DFT results

tetragonal MgRuGa (space group I4mm) by PBEsol → average volume per atom 15.2 A^3/atom
tetragonal GaNbO4 (space group I41md) by PBEsol → average electron effective mass 1.02 m_e